Simulation summary

ordered Hf0.5Zr0.5O2 in No. 7, O-site F complexed with Hf-site Ti (F_O–Ti_Hf), atomically ordered alloy, global-minimum geometry for each charge state q | HSE06 (remark: the supercell may bias an open shell's anisotropy; not checked against measurements) | change in formation energy at a hydrostatic volume change of -1.5% (charge -1, Fermi level at the valence band top) 51 meV | change in formation energy at a hydrostatic volume change of +1.5% (charge -1, Fermi level at the valence band top) -47 meV | change in formation energy at -2% biaxial strain in the (001) plane (charge -1, Fermi level at the valence band top) 2 meV | change in formation energy at +2% biaxial strain in the (001) plane (charge -1, Fermi level at the valence band top) -37 meV | change in formation energy at -1% strain under uniaxial stress along [100] (charge -1, Fermi level at the valence band top) -22 meV | change in formation energy at +1% strain under uniaxial stress along [100] (charge -1, Fermi level at the valence band top) 18 meV
hexagonal GeO2, O-site N complexed with Ge-site Y (N_O–Y_Ge), ground-state structure at each charge state q | DD-r2SCAN (remark: not checked against measurements) | relaxation volume (charge 0) 22.4 Å³
the reaction NH* → H* + N* on Al/Co-terminated CoAl(110) precovered with 6.6 Al(CH3) per nm², 0.91 nm² cell | harmonic transition-state theory on r2SCAN+rVV10//rev-vdW-DF2 (remark: the same calculation in rev-vdW-DF2 missed its lab check on clean surfaces' barriers; an adsorbed state may be short-lived; the barrier may be too high, as the path starts above the reactants' lowest state; the layer rearranges into a higher form than its reference, and a lower one may exist; the slab's lower magnetic state isn't used) | log10 of the forward rate constant in s⁻¹ (200 °C) -4.8 | log10 of the forward rate constant in s⁻¹ (300 °C) -1.5 | log10 of the forward rate constant in s⁻¹ (400 °C) 0.7
bare Cu(111), C atom (bonded to 3 H and C; 3.5 Å above the adsorbate-free surface's top heavy atom; one of 2 alike) of intact adsorbed dicobalt hexacarbonyl tert-butylacetylene, coverage 0.67 per nm² | PBEsol ΔSCF on r2SCAN+rVV10 geometries (remark: not checked against measurements; partly dissociated, with a bond stretched by over 18%) | core-level C 1s binding-energy shift (relative to C bonded to 3 H and C in gaseous CCTBA, after adding the adsorbate-free surface's work function) -1.62 eV
gaseous MgCp(OtBu), name: (tert-butoxo)(cyclopentadienyl)magnesium | B2GP-PLYP-D3(BJ)//ωB97X-D3(BJ) (remark: not checked against measurements; the ion is at best metastable) | adiabatic electron affinity 0.02 eV | anion vertical detachment energy 0.79 eV
hydroxylated monoclinic HfO2(-111) slab carrying 2.3 bridging and 2.3 terminal OH groups per square nanometer, band of the bend of OH bonded to Hf and Ru (the higher in wavenumber of 2 such; one mode per cell) at the reacting site after the step O-H* + Ru(EtCp)(dmpd) → O-Ru(EtCp)* + Hdmpd (dmpd = 2,4-dimethylpentadienyl), 1.3 nm² supercell | PBEsol (remark: such values missed their lab check in r2SCAN+rVV10; the product may have lower forms) | harmonic wavenumber 778 cm-1
adsorbate-free 4H-SiC(11-20) surface, C atom (bonded to 2 C and N, and to C of the surface) of intact adsorbed aniline, θ = 0.93 nm⁻² | PBEsol ΔSCF on r2SCAN+rVV10 geometries | core-level C 1s binding energy (from the vacuum level of the adsorbate-free surface, calibrated to one measured line) 292.10 eV | core-level C 1s binding-energy shift (relative to the substrate's own line) 3.99 eV
baddeleyite (ZrO2), Zr-site Ca complexed with Zr-site Ge (Ca_Zr–Ge_Zr), charge state -2 | r²SCAN (remark: such values missed their lab check) | initial-state O 1s binding-energy shift from the perfect crystal (one atom 0.9 Å from the defect's centre) -0.65 eV | initial-state O 1s binding-energy shift from the perfect crystal (one atom 2.2 Å from the defect's centre) -0.09 eV | initial-state O 1s binding-energy shift from the perfect crystal (one atom 2.4 Å from the defect's centre) -0.08 eV | initial-state O 1s binding-energy shift from the perfect crystal (one atom 2.5 Å from the defect's centre) -0.68 eV | initial-state O 1s binding-energy shift from the perfect crystal (one atom 3.1 Å from the defect's centre, the 3rd highest in value of 3 sorts there) -0.88 eV | initial-state O 1s binding-energy shift from the perfect crystal (one atom 3.1 Å from the defect's centre, the 2nd highest in value of 3 sorts there) -0.54 eV
dissociation of adsorbed HCOOH into CHOH* and O* on Ru(10-15) carrying 0.6 p-cymene per nm², 1.69 nm² cell, cymene: p-cymene | optB88-vdW//rev-vdW-DF2 (remark: not checked against measurements; an adsorbed state may be short-lived; the search may have missed a lower arrangement of the layer) | reaction energy (each species adsorbed separately) -0.63 eV
GaAl7N8 in Cm, Li on Ga's site, an ordered alloy | HSE06 (remark: a charge may not be stable; the host's gap may be too narrow) | transition level above valence band (+3/+1) 0.01 eV | transition level below conduction band (+3/+1) 5.21 eV
adsorbed AlFI2 on Al-terminated Ni2Al3(10-11) | rev-vdW-DF2 (remark: this method missed its lab check) | adsorption energy (negative if bound) -2.79 eV | formation energy (against Al(s), HF(g), HI(g) and H2(g)) -5.83 eV
amorphous mixed oxide of indium, gallium and zinc in the atomic proportions 10:1:1, O atom (neighbours Zn at 2.05 Å (which has 4 O), In at 2.21 Å (5 O), In at 2.22 Å (5 O), In at 2.27 Å (5 O); 1.64 Å from the defect) at an O vacancy (charge +2; the missing O was bonded to 2 In and 1 Zn; nearest metals Zn at 1.9 Å, In at 2.2 Å, In at 2.3 Å, In at 3.2 Å and In at 3.5 Å), spectral broadening 1 eV, measured ZnO peak used as the energy calibration standard | r2SCAN with a full core hole (remark: such values missed their lab check; a learned potential made the glass) | onset of the O K-edge absorption (where the cross-section reaches 0.25 Mb) 531.33 eV | centroid of the O K-edge absorption (over 528 to 548 eV) 538.19 eV | peak energy of the O K-edge absorption (1st of 2 peaks) 532.9 eV | peak energy of the O K-edge absorption (2nd of 2 peaks) 538.5 eV
cubic AlAs, As-site Te complexed with a vacancy on the Al sublattice (Te_As–V_Al), charge -2, atom: Al with 3 As at 2.45 Å and 1 Te at 2.63 Å, 2.6 Å from the defect | r2SCAN ΔSCF (remark: such values missed their lab check, which had only other elements; one k-point can split like atoms by about 0.3 eV) | core-level Al 2p binding-energy shift (relative to the perfect crystal) -0.43 eV | initial-state part of the Al 2p shift (relative to the perfect crystal) -0.39 eV | final-state (screening) part of the Al 2p shift (relative to the perfect crystal) -0.04 eV
Al2O3 on SiO2 (both amorphous), O atom (bonded to 1 O at 1.48 Å and 2 Al at 1.86 to 2.08 Å; 2.8 Å from the defect's centre; 0.5 Å into the amorphous Al2O3 from the interface) at interstitial O (charge 0; 0.4 Å into the amorphous SiO2 from the interface) in a stack | HSE06 (remark: one small model of the interface; includes a wider rearrangement of the stack; atoms move off their sites; a lower structure may be missing) | intrinsic-atomic-orbital (IAO) charge of O (ground state) -0.45 e
a Ge dangling bond (backed by three Si) near the interface of SiO2 on relaxed Si0.75Ge0.25(001), 0.5 Å into the Si0.75Ge0.25 from interface 2, total charge +1, reaction: Ge-H → bare Ge + H in a nearby bond | HSE06 (remark: one path at one site in one model; this method missed its lab check) | energy of the transition state relative to the neutral passivated site alone and a hole at the valence edge of Si0.75Ge0.25 2.34 eV
hexagonal BN, B-site Al complexed with B-site C (Al_B–C_B), at the measured lattice, charge 0, spin 1/2, about C1 symmetry, nucleus: B with 3 N at 1.45 Å, 2.48 Å from the atom with the most spin | HSE06 (remark: in a test radical the isotropic part was over 25% off the all-electron value) | principal ¹¹B hyperfine value (smallest in size) -0.76 MHz | principal ¹¹B hyperfine value (middle in size) 1.25 MHz | principal ¹¹B hyperfine value (largest in size) 4.89 MHz | core-polarization part of the isotropic ¹¹B hyperfine coupling -2.89 MHz
an extra Ag atom in amorphous sp²-bonded BN, charge +1, Fermi level at mid-gap, mean over cells' lowest sites | HSE06 on r2SCAN geometries (remark: not checked against measurements; the glass is a bond-switching model; the glass settled further in some cells) | solution energy (against a free Ag atom) -1.51 eV
reaction CH3CH2I* → CH2CH2I* + H* on Mo(110) with 1.1 toluene per nm² preadsorbed, 1.75 nm² surface supercell | r2SCAN+rVV10//rev-vdW-DF2 (remark: not checked against measurements; an adsorbed state may be short-lived) | reaction energy (each species adsorbed separately) 0.06 eV
the reaction SiH2I2* → SiHI2* + H* on Si-terminated MnP-type RhSi(011) (axes b < a < c) precovered with 12.6 Si per nm², 1.58 nm² cell | rev-vdW-DF2 (remark: this method missed its lab check on clean surfaces' barriers; the search may have missed a lower arrangement of the layer; it binds differently on the clean surface; the clean surface's value is doubtful) | energy of the transition state less that on the clean surface, both relative to the gas 0.38 eV
ZnTe in No. 216, under [100] uniaxial tensile stress | r²SCAN (remark: past the first instability in r2SCAN) | volume change (at 30% tensile strain) 14.4 % | volume change (at 32.5% tensile strain) 16.1 % | volume change (at 35% tensile strain) 17.8 % | volume change (at 37.5% tensile strain) 19.5 % | volume change (at 40% tensile strain) 21.0 % | volume change (at 42.5% tensile strain) 21.6 %
wurtzite AlN in No. 186, N-site O complexed with N-site O (O_N–O_N), charge -2, C1 symmetry, local vibrational mode: the only one, mainly a stretch of Al-O | r²SCAN (remark: may lie within the host's longitudinal optical band) | harmonic wavenumber 947 cm-1 | harmonic wavenumber (¹⁸O in place of ¹⁶O at both of the defect's O) 927 cm-1 | harmonic wavenumber (¹⁵N in place of ¹⁴N at a nearby N) 938 cm-1
elementary step SiF3I* → SiF3* + I* on the Si-terminated ZrSi2(021) surface, axes c < a < b | rev-vdW-DF2 (remark: the saddle is mainly another motion than the bond's breaking) | Si-I distance in the transition state (breaking bond) 2.50 Å | magnitude of the transition state's imaginary frequency (rigid slab) 45 cm-1 | net Bader charge on the adsorbate in the transition state -0.11 e | zero-point correction to the forward barrier -0.01 eV
transition state for the gas-phase protolysis reaction Pt(CH3O)(CH3)(CO)2 + CH3OH → Pt(CH3O)2(CO)2 + CH4, on the singlet surface | ωB97X-D3(BJ) | Pt-C distance (breaking bond) 2.43 Å | Pt-C Mayer bond order (breaking bond) 0.40 | H-O distance (breaking bond) 1.26 Å | H-O Mayer bond order (breaking bond) 0.38 | Pt-O distance (forming bond) 2.25 Å | Pt-O Mayer bond order (forming bond) 0.29
amorphous mixed oxide of indium, gallium and zinc in the atomic proportions 1:4:1, In atom (neighbours O at 2.04, 2.15, 2.18 and 2.18 Å; H at 1.80 Å; nearest metal Zn at 2.85 Å; 1.8 Å from the defect) at interstitial H (charge -1; as H on metal; nearest metals In at 1.8 Å, Ga at 2.2 Å, Ga at 2.5 Å, Ga at 2.7 Å and In at 2.8 Å) | HSE06 on r2SCAN geometries (remark: such values missed their lab check, which had only other elements; a learned potential made the glass; usually not the lowest form at this charge; includes a lasting rearrangement of the glass) | quadrupole coupling C_Q of ¹¹⁵In -99 MHz | field-gradient asymmetry η 0.37